{"compound": "(101) surface of α-cristobalite SiO2 with 4.9 Q³ silanols/nm²", "system": "band of the Si-O stretch of OH bonded to Si (mixed with the motion of the slab's own bonds; 3 modes per cell) at the reacting site after the step O-H* + SiMe3(NMe2) → O-SiMe3* + HNMe2, 1.6 nm² supercell", "method": "r²SCAN+rVV10", "remark": "such values missed their lab check in r2SCAN+rVV10; the product may have lower forms", "intensity-weighted mean harmonic frequency [cm-1]": 967, "harmonic frequency with H replaced by D [cm-1]": 940}